Computed values

formula & system & functional & remark & nuclear quadrupole coupling constant C_Q of ¹⁷O [MHz] \\
\hline
amorphous-phase InGaZnO$_4$ & O atom (bonded to 1 In, 1 Ga and 2 Zn; 3.08 Å from the defect) at interstitial H (charge -1; as H on metal; nearest metals Zn at 1.7 Å, Zn at 1.8 Å, Ga at 3.0 Å, Ga at 3.0 Å and Zn at 3.2 Å) & HSE06 on r2SCAN geometries & such values missed their lab check; a learned potential made the glass; usually not the lowest form at this charge; the sign means little, as η is near 1 & -2.95 \\